First-principles data

Compound; Case; Method; Remark; Result
Rh(acac)3/Cu(111) (bare surface); molecular adsorbate, areal density 0.67 nm⁻²; r2SCAN+rVV10; -; "substrate deformation energy E_def,sub 0.02 eV; E(adsorbate in adsorbed geometry) − E(relaxed free adsorbate) 0.56 eV; interaction energy between the deformed adsorbate and the deformed surface -1.51 eV; nonlocal vdW term of the adsorption energy -1.04 eV"
amorphous Si3N4 with 4.3 NH2 and 4.3 NH per nm², carrying the product of Mo(CO)6 → Mo(CO)5* + CO; reaction Mo(CO)5* + H2 → Mo(CO)4(H2)* + CO, 1.16 nm² of surface per supercell; r2SCAN+rVV10; "one patch of a glass that a learned potential made; the slab has a lower form"; "dTS(Mo–H) of the bond formed in the reaction 2.67 angstrom; Mo–C separation at the saddle point for the bond that breaks 3.23 angstrom; lower limit of the transition-state imaginary frequency 153 cm^-1"